Relaxed structures from a DFT study of N on O's site near the interface of amorphous Al2O3 on amorphous InGa3Zn2O8

They can include metastable forms and reference structures, such as a clean host or a free molecule. Learned potentials proposed many of the starting structures, and made any amorphous part.

A periodic cell (Al52Ga30In10NO157Zn20, charge +3, net moment 2 μB), relaxed in r2SCAN:
270
Lattice="11 0 0 0 11 0 0 0 25.3497" pbc="T T T"
Ga 8.414 3.794 0.15
O 7.824 9.352 0.289
O 0.362 9.879 0.303
In 2.567 3.843 0.355
Zn 7.265 0.268 0.55
Zn 3.675 0.628 0.705
O 5.61 7.133 0.735
Ga 9.612 9.107 0.891
Ga 5.677 5.214 0.958
O 8.974 5.38 1.069
Ga 3.515 7.289 1.068
O 5.853 3.19 1.205
In 10.988 6.169 1.166
O 1.576 7.668 1.247
O 3.751 5.331 1.344
O 9.102 2.712 1.506
Zn 0.038 2.875 1.618
O 0.483 0.996 1.746
O 3.075 2.297 1.7
O 3.392 10.067 1.809
Zn 1.538 9.633 1.898
O 6.312 0.413 2.247
O 9.073 10.476 2.166
O 0.78 4.505 2.33
O 9.893 7.763 2.276
Zn 8.334 6.372 2.612
Ga 6.07 2.162 2.671
O 6.012 5.432 2.871
O 3.999 7.721 2.88
Ga 10.384 0.36 3.076
Zn 8.834 3.554 3.132
Zn 4.264 4.607 3.236
O 7.308 7.899 3.151
In 7.352 9.945 3.354
Ga 2.833 1.987 3.471
Ga 5.687 7.191 3.495
Ga 3.955 9.863 3.535
O 0.465 9.819 3.6
O 4.641 2.683 3.877
Ga 10.673 8.118 3.907
O 7.303 2.574 4.005
O 0.926 6.772 4.028
Ga 1.153 4.877 4.077
O 8.992 5.171 4.074
O 2.973 0.361 4.209
O 9.977 1.768 4.237
Zn 2.753 7.223 4.379
O 5.545 9.718 4.418
O 1.71 2.96 4.548
O 3.103 5.245 4.693
O 8.524 10.628 4.976
Zn 1.695 10.292 5.131
Ga 8.267 1.457 5.186
O 3.119 8.924 5.151
O 5.382 7.197 5.36
Ga 5.501 2.6 5.562
O 9.955 8.04 5.581
Zn 10.806 2.763 5.721
O 0.432 4.684 5.819
In 8.042 4.785 5.832
O 6.051 4.325 5.913
Zn 4.667 5.666 6.131
Ga 4.883 8.89 6.076
O 6.626 1.264 6.189
O 8.851 2.804 6.468
In 2.344 3.885 6.483
Zn 10.674 6.377 6.453
In 8.831 9.406 6.642
O 0.526 10.416 6.612
O 4.028 2.62 6.751
O 4.574 10.544 7.03
O 6.816 9.087 7.202
O 8.98 5.858 7.283
O 0.947 2.501 7.419
O 1.138 7.181 7.436
Ga 6.353 10.914 7.531
O 3.432 5.343 7.63
Zn 1.5 0.645 7.682
Ga 0.68 8.894 7.676
O 4.259 8.102 7.933
O 8.476 0.131 8.05
Ga 4.366 1.974 8.424
In 8.089 2.206 8.389
N 6.342 4.954 8.44
O 9.965 9.009 8.478
Zn 2.608 7.151 8.729
Ga 3.819 9.914 8.654
O 6.098 1.428 8.751
O 1.987 9.488 8.825
O 3.077 0.775 8.864
O 7.214 4.284 9.023
Zn 9.19 5.237 9.043
Ga 4.479 4.988 9.081
In 6.037 7.992 9.091
Ga 0.34 2.749 9.191
O 9.614 3.324 9.396
O 0.138 0.864 9.559
O 5.501 9.961 9.62
O 4.27 3.305 9.727
Ga 9.495 10.897 9.697
O 1.555 3.974 9.841
O 7.745 7.288 9.909
Ga 9.441 7.996 9.962
O 4.67 6.479 10.078
Zn 1.79 0.01 10.31
O 10.129 6.346 10.277
O 8.228 1.135 10.468
Zn 6.29 0.478 10.612
O 2 7.006 10.634
Ga 2.887 3.279 10.983
O 9.722 9.536 11.002
In 0.714 5.451 11.247
O 2.966 9.809 11.229
O 2.293 1.642 11.482
In 9.158 2.611 11.727
Zn 7.792 6.311 11.75
Ga 4.366 6.402 11.918
Ga 2.143 8.35 11.93
O 10.951 3.603 12.044
O 5.23 1.122 12.075
O 8.156 4.471 12.095
O 3.466 4.677 12.067
O 6.044 6.992 12.363
Zn 3.666 0.106 12.504
O 10.249 1.024 12.804
Ga 1.033 1.404 12.868
O 8.467 7.875 12.901
Ga 9.823 9.143 12.883
O 3.427 7.538 13.031
O 0.578 8.344 12.992
O 0.676 5.666 13.322
Ga 6.151 1.897 13.442
O 1.976 10.941 13.499
O 8.003 2.115 13.588
O 5.977 3.717 13.645
Ga 6.733 8.283 13.562
Zn 4.097 4.121 13.799
Al 7.818 4.122 13.813
O 6.546 10.084 13.764
Al 0.166 4.068 13.868
O 1.382 2.755 13.989
Al 0.71 7.093 14.305
O 9.711 10.035 14.474
Ga 9.416 0.943 14.606
O 9.519 4.01 14.56
O 7.503 5.644 14.758
Al 3.748 7.538 14.896
O 4.207 5.73 14.99
O 5.508 1.386 15.134
O 5.782 7.635 15.09
O 3.437 9.334 15.125
Al 2.056 10.461 15.18
O 2.095 6.849 15.308
O 10.334 7.297 15.339
Al 6.47 10.864 15.325
O 3.306 3.445 15.512
Al 5.887 5.808 15.617
Al 8.774 6.512 15.741
O 10.565 1.916 15.844
Al 1.512 2.517 15.798
O 0.841 4.301 15.783
Al 2.532 5.156 15.846
O 8.062 0.397 15.912
O 2.339 0.966 16.03
Al 9.983 9.006 15.993
O 0.723 9.649 16.046
O 8.288 8.243 16.079
Al 4.809 2.721 16.193
Al 9.837 3.566 16.366
O 5.854 4.147 16.466
O 5.787 9.816 16.536
Al 6.639 8.231 16.751
Al 4.128 9.378 16.781
O 8.149 2.878 16.947
O 9.044 5.186 16.911
O 4.101 7.649 16.997
O 6.754 6.387 17.165
Al 7.375 4.43 17.361
Al 8.042 1.223 17.49
O 2.65 5.303 17.588
O 4.385 1.966 17.681
O 1.628 2.588 17.748
O 2.958 10.218 17.661
Al 1.211 9.631 17.784
Al 2.763 1.045 17.921
Al 2.943 6.972 18.148
O 10.275 9.131 18.096
O 10.408 3.48 18.177
O 6.619 0.626 18.34
O 1.492 7.967 18.25
Al 1.308 4.339 18.369
O 9.454 0.83 18.483
Al 0.013 1.82 18.541
O 6.949 8.547 18.474
O 0.99 0.231 18.581
O 0.235 5.729 18.606
Al 9.571 5.06 18.948
Al 7.357 6.846 18.935
Al 10.855 7.438 18.969
O 7.61 4.787 19.08
O 9.104 6.868 19.071
Al 5.225 1.566 19.223
Al 9.562 10.262 19.349
Al 6.484 10.074 19.392
O 4.83 9.357 19.648
O 3.486 0.949 19.685
O 3.58 6.798 19.765
O 6.068 2.914 20.132
O 2.039 4.233 20.058
O 6.083 6.454 20.109
O 0.586 1.911 20.25
O 8.071 10.082 20.234
Al 1.102 0.161 20.478
Al 6.262 4.705 20.515
O 5.815 0.462 20.637
Al 5.019 7.839 20.64
O 2.213 9.742 20.597
O 9.895 4.699 20.674
O 0.28 7.501 20.695
Al 3.888 10.475 20.673
Al 3.068 5.499 20.819
O 10.555 10.332 20.777
Al 1.458 3.024 21.233
O 4.497 4.611 21.399
Al 6.686 1.815 21.465
Al 0.161 5.817 21.538
Al 1.842 8.143 21.529
O 6.349 8.6 21.645
O 8.37 2.31 21.943
O 1.919 6.251 21.917
O 3.703 8.18 21.895
Al 7.739 9.556 21.895
O 7.31 4.856 22.022
Al 8.981 4.155 22.11
O 1.128 0.405 22.288
O 2.818 2.436 22.263
O 0.575 3.992 22.366
O 4.035 10.913 22.491
Al 4.26 3.383 22.645
Al 10.757 10.16 22.591
O 9.228 9.038 22.728
O 5.736 2.428 22.844
O 9.927 5.995 22.813
O 7.246 0.069 22.882
Al 2.61 0.81 23.044
O 0.961 8.824 23.055
Al 6.699 5.754 23.424
Al 8.591 1.352 23.452
O 5.124 6.372 23.473
Al 9.366 7.451 23.543
Al 4.307 7.879 23.492
Al 5.505 10.763 23.492
O 10.082 0.456 23.902
O 9.393 3.674 23.888
Al 0.145 3.97 24.026
O 7.695 7.096 24.057
O 5.459 9.123 24.176
O 4.166 3.477 24.42
O 2.249 0.539 24.72
Al 5.817 2.603 24.74
O 3.007 7.942 24.692
O 7.616 1.94 24.835
O 6.745 4.549 24.798
Al 1.193 8.369 24.789
O 5.3 0.81 24.94
O 0.669 2.596 25.045
O 1.04 5.152 24.983
O 10.38 7.71 24.991
Al 6.653 8.155 25.059
Al 0.52 0.73 25.213

A periodic cell (Al52Ga30In10NO157Zn20, charge +1), relaxed in r2SCAN:
270
Lattice="11 0 0 0 11 0 0 0 25.3497" pbc="T T T"
Ga 8.397 3.822 0.176
O 7.874 9.358 0.244
O 0.328 9.856 0.264
In 2.577 3.891 0.443
Zn 7.569 0.326 0.691
Zn 3.642 0.632 0.708
O 5.618 7.198 0.721
Ga 9.621 9.049 0.888
Ga 5.604 5.242 0.983
O 8.982 5.37 1.119
Ga 3.519 7.332 1.05
O 5.864 3.184 1.238
O 3.742 5.442 1.21
In 0.001 6.152 1.21
O 1.563 7.673 1.202
O 9.104 2.688 1.483
Zn 0.049 2.83 1.609
O 0.482 0.948 1.69
O 3.065 2.272 1.706
O 3.391 10.015 1.739
Zn 1.528 9.629 1.86
O 9.046 10.494 2.122
O 6.349 0.373 2.222
O 0.826 4.441 2.306
O 9.884 7.744 2.287
Ga 6.093 2.115 2.68
Zn 8.3 6.31 2.7
O 6.07 5.527 2.822
O 3.996 7.75 2.895
Ga 10.409 0.316 3.034
Zn 8.882 3.518 3.138
O 7.34 7.904 3.233
In 7.34 9.944 3.407
Ga 2.903 1.99 3.492
Ga 5.682 7.26 3.539
Ga 3.91 9.787 3.485
O 0.46 9.787 3.559
O 4.713 2.561 3.938
Zn 4.745 4.619 3.863
O 0.987 6.733 3.905
Ga 10.723 8.06 3.91
O 7.385 2.482 3.973
Ga 1.266 4.833 4.049
O 2.946 0.304 4.123
O 8.975 5.1 4.131
O 10.069 1.725 4.17
O 5.495 9.659 4.409
Zn 2.813 7.129 4.467
O 1.768 2.906 4.588
O 3.092 5.189 4.68
O 8.562 10.585 4.99
O 3.039 8.902 5.141
Zn 1.657 10.32 5.108
Ga 8.393 1.423 5.161
O 5.261 7.165 5.395
O 5.993 4.419 5.466
O 10.069 8.031 5.604
Ga 5.576 2.605 5.655
Zn 10.957 2.744 5.678
O 0.537 4.695 5.798
In 8.103 4.622 5.946
Ga 4.739 8.862 6.07
O 6.729 1.271 6.211
O 9.058 2.678 6.416
In 2.481 4.009 6.52
Zn 10.741 6.333 6.515
O 0.553 10.395 6.631
Zn 5.314 5.793 6.714
In 8.938 9.403 6.688
O 4.104 2.622 6.793
O 4.569 10.511 7.024
O 9.07 5.828 7.273
O 6.908 9.115 7.268
O 1.019 2.554 7.447
O 1.3 7.126 7.388
Ga 6.352 10.89 7.443
Zn 1.476 0.674 7.707
O 6.903 3.792 7.727
Ga 0.791 8.826 7.657
O 3.64 5.278 7.78
O 4.253 8.098 7.904
O 8.626 0.131 8.102
In 8.08 2.185 8.356
N 6.581 5.072 8.428
O 10.07 8.858 8.427
Ga 4.412 1.962 8.468
Zn 2.735 6.915 8.724
Ga 3.8 9.914 8.682
O 6.088 1.244 8.771
O 1.977 9.552 8.836
O 3.089 0.788 8.871
Ga 0.23 2.852 9.128
Zn 8.507 5.454 9.059
In 6.018 8.008 9.075
Ga 4.877 4.894 9.193
O 9.484 3.371 9.443
O 0.116 0.959 9.608
O 4.334 3.253 9.803
O 1.492 4.012 9.844
O 5.358 9.854 9.774
Ga 9.499 10.979 9.783
O 7.732 7.421 9.944
Ga 9.492 7.996 9.934
O 4.646 6.492 10.083
Zn 1.766 0.071 10.298
O 9.893 6.267 10.34
O 8.168 1.101 10.546
Zn 6.247 0.392 10.623
O 1.872 7.013 10.587
Ga 2.861 3.338 10.931
O 9.775 9.543 10.985
In 0.578 5.454 11.188
O 2.862 9.844 11.271
O 2.299 1.7 11.498
In 9.111 2.647 11.675
Zn 7.869 6.352 11.76
Ga 4.395 6.409 11.918
Ga 2.104 8.327 11.881
O 5.22 1.089 12.103
O 10.909 3.597 12.062
O 8.094 4.478 12.109
O 3.478 4.697 12.06
O 6.074 6.966 12.398
Zn 3.606 0.148 12.492
O 10.218 1.044 12.794
Ga 0.997 1.466 12.835
O 8.482 7.899 12.933
Ga 9.832 9.176 12.867
O 3.418 7.546 12.997
O 0.57 8.364 13.003
O 0.622 5.684 13.291
Ga 6.135 1.888 13.446
O 1.928 0.01 13.516
O 7.985 2.133 13.608
Ga 6.735 8.286 13.568
O 5.945 3.705 13.688
Zn 4.062 4.12 13.783
Al 7.786 4.119 13.824
O 6.558 10.083 13.785
Al 0.132 4.088 13.851
O 1.352 2.788 13.997
Al 0.683 7.098 14.286
O 9.697 10.053 14.469
Ga 9.399 0.964 14.587
O 9.496 4.04 14.572
O 7.48 5.645 14.775
Al 3.723 7.547 14.858
O 4.186 5.739 14.985
O 5.761 7.644 15.094
O 3.404 9.341 15.116
O 5.498 1.385 15.152
Al 2.027 10.485 15.169
O 2.075 6.852 15.282
O 10.323 7.306 15.345
Al 6.465 10.87 15.337
O 3.288 3.455 15.514
Al 5.862 5.818 15.62
Al 8.762 6.518 15.736
O 10.545 1.933 15.845
Al 1.488 2.532 15.795
O 0.821 4.321 15.802
Al 2.515 5.167 15.841
O 8.057 0.403 15.921
O 2.318 0.981 16.04
Al 9.964 9.02 15.978
O 0.701 9.667 16.047
O 8.27 8.247 16.082
Al 4.796 2.731 16.188
Al 9.823 3.584 16.366
O 5.828 4.161 16.482
O 5.765 9.82 16.54
Al 6.618 8.236 16.755
Al 4.103 9.382 16.767
O 8.13 2.894 16.949
O 9.026 5.202 16.921
O 4.08 7.658 17.001
O 6.73 6.396 17.173
Al 7.355 4.446 17.365
Al 8.028 1.236 17.49
O 2.634 5.317 17.586
O 4.371 1.98 17.682
O 2.941 10.227 17.654
O 1.612 2.601 17.753
Al 1.195 9.643 17.78
Al 2.75 1.056 17.918
Al 2.924 6.983 18.149
O 10.259 9.142 18.099
O 10.392 3.491 18.177
O 1.473 7.978 18.24
O 6.606 0.633 18.338
Al 1.287 4.353 18.362
O 9.444 0.849 18.481
Al 0.003 1.835 18.543
O 6.935 8.553 18.479
O 0.975 0.242 18.578
O 0.213 5.744 18.59
Al 9.552 5.07 18.948
Al 7.337 6.85 18.943
Al 10.836 7.449 18.963
O 7.597 4.796 19.084
O 9.084 6.88 19.08
Al 5.213 1.573 19.223
Al 9.552 10.28 19.345
Al 6.467 10.076 19.404
O 4.804 9.364 19.632
O 3.467 0.956 19.682
O 3.552 6.803 19.767
O 6.058 2.916 20.136
O 2.009 4.25 20.061
O 6.049 6.446 20.097
O 8.063 10.114 20.228
O 0.575 1.921 20.25
Al 1.096 0.17 20.477
Al 6.241 4.705 20.532
O 5.793 0.467 20.627
Al 5.002 7.845 20.628
O 2.201 9.749 20.587
O 9.888 4.699 20.665
O 0.277 7.502 20.682
Al 3.88 10.483 20.676
Al 3.052 5.503 20.827
O 10.547 10.34 20.77
Al 1.439 3.035 21.241
O 4.473 4.604 21.401
Al 6.67 1.812 21.482
Al 0.149 5.822 21.535
Al 1.833 8.151 21.525
O 6.358 8.608 21.576
O 8.355 2.336 21.945
O 1.905 6.259 21.924
O 3.697 8.198 21.884
Al 7.722 9.576 21.888
O 7.29 4.872 22.031
Al 8.974 4.199 22.127
O 1.121 0.41 22.28
O 2.801 2.447 22.266
O 0.549 4.003 22.373
O 4.031 10.926 22.485
Al 10.741 10.165 22.585
Al 4.242 3.393 22.676
O 9.209 9.044 22.714
O 7.221 0.102 22.849
O 9.877 6.008 22.769
O 5.726 2.445 22.853
Al 2.603 0.815 23.047
O 0.937 8.822 23.035
Al 8.57 1.369 23.445
Al 6.676 5.758 23.448
O 5.107 6.387 23.43
Al 9.345 7.456 23.536
Al 4.309 7.904 23.485
Al 5.49 10.809 23.527
O 10.058 0.459 23.875
O 9.377 3.701 23.902
Al 0.143 3.942 24.046
O 7.677 7.106 24.047
O 5.484 9.142 24.13
O 4.143 3.479 24.442
O 2.227 0.499 24.703
O 3.003 7.996 24.663
O 7.606 1.923 24.844
Al 5.787 2.594 24.784
O 6.722 4.567 24.827
Al 1.182 8.355 24.772
O 5.224 0.851 24.931
O 0.657 2.562 25.024
O 1.013 5.136 24.994
O 10.376 7.671 24.973
Al 6.664 8.193 25.056
Al 0.509 0.711 25.187

A periodic cell (Al52Ga30In10NO157Zn20, charge +3), relaxed in r2SCAN:
270
Lattice="11 0 0 0 11 0 0 0 25.3497" pbc="T T T"
Ga 8.492 3.965 0.027
O 0.375 9.992 0.2
Ga 5.358 5.076 0.264
In 2.506 3.885 0.427
O 7.89 9.101 0.445
Zn 3.677 0.8 0.829
Ga 9.658 9.164 0.829
O 9.084 5.46 0.983
O 6.285 6.637 0.97
Zn 8.07 1.087 1.132
O 3.739 5.49 1.116
Ga 3.214 7.239 1.069
O 5.875 3.311 1.155
In 0.039 6.252 1.184
O 1.508 7.876 1.286
O 9.1 2.805 1.376
Zn 0.107 2.958 1.617
O 0.403 1.057 1.685
O 3.004 2.39 1.808
Zn 1.435 9.982 1.837
O 9.118 10.642 2.031
O 3.194 10.527 2.233
O 0.801 4.614 2.339
O 9.936 7.89 2.257
O 6.612 0.804 2.365
Zn 8.464 6.539 2.541
O 4.297 7.859 2.46
Ga 5.982 2.512 2.797
Ga 5.846 6.885 2.794
Zn 9.052 3.637 3.088
Ga 10.323 0.496 3.161
In 7.32 9.992 3.15
O 7.275 7.941 3.262
Ga 4.011 9.429 3.389
Ga 2.865 2.171 3.619
O 0.437 9.984 3.591
O 6.014 5.405 3.827
O 9.094 5.325 3.95
Ga 10.731 8.227 3.866
O 7.361 2.977 3.99
O 0.982 6.918 4.033
O 9.981 2.053 4.072
O 4.669 2.401 4.078
Ga 1.212 5.011 4.117
O 5.501 9.962 4.313
O 1.678 3.165 4.565
O 8.6 10.896 4.707
O 2.921 0.749 4.959
O 3.21 8.851 5.008
Zn 1.786 10.188 5.002
Ga 7.97 1.617 5.112
O 2.905 5.443 5.109
In 7.646 4.806 5.337
Zn 4.782 5.583 5.304
Zn 2.279 7.241 5.522
O 9.906 8.247 5.482
Ga 4.676 1.265 5.592
Zn 10.637 2.951 5.702
O 0.285 4.832 5.82
Ga 5.186 8.999 5.914
O 6.438 1.084 6.144
O 5.417 7.227 6.095
Zn 10.354 6.472 6.249
O 8.688 2.858 6.344
In 8.93 9.781 6.465
O 0.67 10.555 6.539
In 2.233 4.067 6.625
O 5.967 4.433 6.638
O 3.731 2.425 6.853
O 8.581 5.999 6.943
O 6.953 9.214 6.882
Zn 1.992 0.971 6.995
O 4.569 10.401 7.042
O 1.111 7.376 7.126
O 0.822 2.53 7.318
Zn 6.92 7.098 7.366
Ga 0.625 9.081 7.627
Ga 6.381 10.792 7.778
N 6.101 5.093 7.912
O 8.363 0.268 8.043
O 3.003 5.367 8.04
In 7.825 2.425 8.224
O 9.89 9.115 8.337
Ga 4.274 1.977 8.544
O 7.048 4.369 8.709
Zn 2.398 7.12 8.728
O 4.156 8.028 8.741
O 3.03 0.636 8.781
O 6.004 1.463 8.753
Zn 8.806 5.275 8.792
Ga 3.746 9.822 8.764
O 1.834 9.325 8.944
Ga 0.114 2.662 9.031
Ga 4.508 4.978 8.969
O 9.433 3.358 9.307
O 7.534 7.469 9.286
O 5.656 10.061 9.559
O 10.938 0.894 9.661
Ga 9.22 8.038 9.721
Ga 9.332 10.963 9.691
O 4.1 3.307 9.766
O 1.258 3.892 9.825
O 9.926 6.366 9.993
In 5.7 7.977 10.149
Zn 1.633 10.994 10.093
O 8.097 1.124 10.539
O 4.83 5.984 10.46
Zn 6.222 0.591 10.644
O 1.952 6.837 10.775
Ga 2.622 3.206 10.879
O 9.501 9.48 10.916
In 0.317 5.351 11.134
O 2.984 9.809 11.129
O 2.169 1.523 11.403
In 9.068 2.56 11.666
Ga 3.51 6.122 11.683
Ga 2.104 8.442 11.919
O 5.143 1.133 12.117
O 10.839 3.495 12.067
Zn 7.722 6.298 12.105
O 6.215 7.554 12.091
O 3.028 4.425 12.21
O 8.156 4.486 12.152
Zn 3.533 0.178 12.399
O 10.16 0.907 12.772
Ga 0.928 1.329 12.803
Ga 9.81 9.199 12.796
O 3.415 7.485 12.92
O 0.548 8.351 12.94
O 8.563 7.849 13.083
O 0.46 5.64 13.217
Ga 6.138 1.791 13.482
O 1.897 10.861 13.451
O 7.987 2.075 13.617
Ga 6.816 8.477 13.576
O 5.973 3.634 13.653
Zn 4.121 4.041 13.735
Al 0.125 4.007 13.844
Al 7.812 4.016 13.845
O 6.635 10.257 13.828
O 1.302 2.647 13.968
Al 0.653 7.04 14.212
O 9.715 10.009 14.45
Ga 9.406 0.905 14.608
O 9.499 3.938 14.587
O 7.497 5.601 14.715
Al 3.743 7.467 14.762
O 4.23 5.682 14.919
O 5.812 7.632 14.998
O 3.393 9.255 15.053
Al 2.018 10.404 15.135
O 5.525 1.389 15.215
O 2.085 6.753 15.153
O 10.362 7.252 15.349
Al 6.498 10.908 15.438
O 3.289 3.399 15.486
Al 5.888 5.79 15.579
O 0.827 4.251 15.73
Al 8.787 6.474 15.697
Al 1.493 2.448 15.767
Al 2.515 5.098 15.787
O 10.562 1.856 15.875
Al 9.985 8.963 15.917
O 8.116 0.348 15.99
O 2.334 0.894 16.007
O 8.303 8.212 16.057
O 0.704 9.605 16.056
Al 4.79 2.721 16.209
Al 9.859 3.526 16.371
O 5.853 4.138 16.47
O 5.764 9.771 16.529
Al 6.648 8.202 16.711
Al 4.1 9.3 16.689
O 9.065 5.157 16.886
O 4.116 7.577 16.934
O 8.164 2.84 16.955
O 6.778 6.368 17.126
Al 7.402 4.4 17.327
Al 8.096 1.201 17.541
O 2.636 5.266 17.534
O 2.978 10.13 17.642
O 4.364 1.926 17.687
O 1.633 2.535 17.728
Al 1.203 9.563 17.791
Al 2.757 0.962 17.898
Al 2.978 6.919 18.115
O 10.417 3.435 18.2
O 1.508 7.885 18.226
O 10.322 9.084 18.201
O 6.64 0.592 18.351
Al 1.384 4.27 18.403
O 7 8.526 18.433
O 1.042 0.183 18.584
O 9.477 0.793 18.567
Al 0.049 1.773 18.57
O 0.302 5.633 18.79
Al 7.4 6.824 18.883
Al 9.599 4.982 19.001
Al 10.887 7.388 19.005
O 7.641 4.704 19.052
O 9.139 6.788 19.067
Al 5.201 1.511 19.21
Al 6.529 10.033 19.361
Al 9.586 10.211 19.424
O 3.487 0.86 19.699
O 3.646 6.744 19.717
O 4.933 9.279 19.75
O 2.227 4.114 20.031
O 6.122 6.394 20.031
O 6.015 2.87 20.13
O 0.677 1.878 20.261
O 8.068 9.975 20.296
Al 6.299 4.655 20.434
Al 1.218 0.117 20.485
O 5.792 0.409 20.636
O 2.312 9.663 20.638
O 0.282 7.485 20.73
Al 5.074 7.741 20.665
Al 3.986 10.43 20.741
O 9.863 4.641 20.763
Al 3.146 5.456 20.785
O 10.628 10.35 20.802
Al 1.603 2.95 21.251
Al 6.593 1.76 21.47
O 4.59 4.678 21.494
Al 0.243 5.749 21.506
Al 1.89 8.085 21.549
O 1.988 6.219 21.832
O 6.419 8.303 21.791
O 8.309 2.123 21.918
O 7.351 4.782 21.908
Al 8.903 3.865 22.026
O 3.797 7.999 21.962
Al 7.737 9.393 21.956
O 1.261 0.38 22.299
O 2.961 2.385 22.304
O 0.755 3.998 22.317
Al 10.829 10.165 22.588
O 4.131 10.767 22.603
Al 4.326 3.414 22.709
O 9.303 9 22.721
O 5.743 2.389 22.877
O 10.355 6.005 23.011
O 1.02 8.825 23.038
O 7.209 10.88 22.952
Al 2.734 0.764 23.105
Al 6.819 5.717 23.3
Al 8.512 1.125 23.429
Al 9.54 7.426 23.536
Al 4.38 7.822 23.582
Al 5.55 10.63 23.744
O 10.113 0.467 23.827
O 9.427 3.748 23.756
Al 0.143 4.304 23.907
O 5.257 6.306 23.883
O 7.854 6.989 23.939
O 5.548 8.95 24.381
O 4.263 3.653 24.488
O 6.849 4.397 24.548
O 3.007 7.974 24.698
O 2.273 0.663 24.777
O 7.666 1.874 24.775
Al 5.92 2.503 24.766
Al 1.199 8.46 24.78
O 5.185 0.846 24.977
O 0.637 2.778 24.998
O 1.141 5.301 24.997
O 10.461 7.773 25.004
Al 0.515 0.886 25.142
Al 6.845 7.911 25.131
